First-principles data

Within the study of adsorption in BEEF-vdW (on RPBE's structures), VNiAl(110) (P4mm) (slab: large) is found to have a BEEF-vdW error estimate for E_ads(H) of 0.11 eV, a Bayesian error estimate for the OH adsorption energy (BEEF-vdW) of 0.27 eV and a BEEF-vdW ensemble spread of the difference between the H* and OH* binding energies of 0.21 eV.

Within the study of adsorption in BEEF-vdW (on RPBE's structures), the (210) surface of ScPtGa (Pnma) is found to have a BEEF-vdW error estimate for E_ads(H) of 0.08 eV, a Bayesian error estimate for the CH₃ adsorption energy (BEEF-vdW) of 0.13 eV and a BEEF-vdW ensemble spread of the difference between the H* and CH₃* binding energies of 0.08 eV.

The (110) surface of Lu2NiAg (Fm-3m) (slab: large) was studied in the study of adsorption in BEEF-vdW (on RPBE's structures), where its BEEF-vdW error estimate for E_ads(H) equals 0.08 eV, its BEEF-vdW error estimate for E_ads(S) equals 0.14 eV and its BEEF-vdW error estimate for the adsorption energy of hydrogen relative to that of sulfur equals 0.17 eV.

Within the study of adsorption in BEEF-vdW (on RPBE's structures), the (010) surface of MoSiB (Cmcm) (slab: large) is found to have a BEEF-vdW error estimate for E_ads(H) of 0.08 eV.

Within the study of adsorption in BEEF-vdW (on RPBE's structures), the (001) surface of Zr6C3O2 (C2/m) is found to have a BEEF-vdW error estimate for E_ads(H) of 0.10 eV.

Within the study of adsorption in BEEF-vdW (on RPBE's structures), TaPd₁₂In₃(241) (Cmmm) (slab: large) is found to have a BEEF-vdW error estimate for E_ads(H) of 0.09 eV, a BEEF-vdW error estimate for E_ads(O) of 0.21 eV and a BEEF-vdW error estimate for the adsorption energy of hydrogen relative to that of oxygen of 0.25 eV.

Within the study of adsorption in BEEF-vdW (on RPBE's structures), the (110) surface of Ba3BiO (Pm-3m) is found to have a BEEF-vdW error estimate for E_ads(H) of 0.15 eV.

Within the study of adsorption in BEEF-vdW (on RPBE's structures), bcc chromium(110) is found to have a BEEF-vdW error estimate for E_ads(H) of 0.08 eV, a BEEF-vdW error estimate for E_ads(N) of 0.34 eV and a BEEF-vdW error estimate for the adsorption energy of hydrogen relative to that of nitrogen of 0.27 eV.